Simulation summary

Crystal	Space group	System	Theory	Result
L10 AuPd	P4/mmm	(110) slab, film 8.0 angstroms in thickness	LDA	E_surf 2.0 J/m^2
trigonal CuHf10Sn7	P-31m	Sn_Hf× center (14-fold site), 36-atom simulation cell	PBE	density of states within about 0.4 eV of the Fermi energy 0.526 states/eV per atom
Ge3Si	Imm2	(010) surface, 13.1 Å film, hydrogen-capped	HSE06@PBE	ionization potential (IP) 4.5 eV
monoclinic Mg4S3Te	Pm	-	PBE+D3	electron effective mass m* 0.23 mₑ